First-principles data

## Mg₃STe₂ (P3m1), (11-20)-oriented surface, 10.9 Å slab
PBEsol results
electron affinity: 3.4 eV

## GeP (C2/m), sheet, 2 layers
revPBE+D3(BJ) results
remark: doubtful: the k-mesh, or the interpolation on it, may be too coarse
electron affinity: 4.3 eV

## CuPt-ordered Ga₂PAs (R3m), (11-20)-oriented surface, 5.8 Å slab
PBEsol results
electron affinity: 5.0 eV

## Sr2TiSnO6 (I4/m), (100) surface, 11.1 Å film
LDA results
electron affinity: 3.9 eV